Simulation summary

Calculations on Fr2KTl3Cl6 in Amm2 with HLE17 yield an average electron effective mass of 0.66 m₀. Calculations on In2Ga4AlSb7 in Imm2 with r²SCAN yield an average electron effective mass of 0.03 m₀. With r²SCAN, we obtain for Cs2PdH2 in I4/mmm an average electron effective mass of 0.39 m₀. With r2SCAN+rVV10, we obtain for Mg2Zn3STe4 in R3m an average electron effective mass of 0.22 m₀. With TASK, we obtain for lithium thiogallate in I-42d an average electron effective mass of 0.64 m₀. With GGA-PBEsol, we obtain for BaHfP2O8 in P-3m1 an average electron effective mass of 0.69 m₀. With HISS, we obtain for TlZrS2Cl in P2_1/m (remark: doubtful) an average electron effective mass of 0.91 m₀. Calculations on AgNa2BiBr6 in R3 with r2SCAN+D3(BJ)-ATM yield an average electron effective mass of 0.80 m₀.